First-principles data

We ran PBEsol on HSE06 geometries on a defect pair of a substitutional N impurity at the O site and a substitutional B impurity at the Si site in low quartz (SiO2) (charge 0, spin 1, about C1 symmetry) (remark: such values missed their lab check; the ground state is unsure; HSE06, which gave the structure, may spread the hole too far; not corrected for spin contamination; values under 150 MHz may be the supercell's) and found that its spin-spin dipolar zero-field splitting parameter D is 39265 MHz and its magnitude of the zero-field splitting parameter E (spin-spin contribution only) is 52 MHz.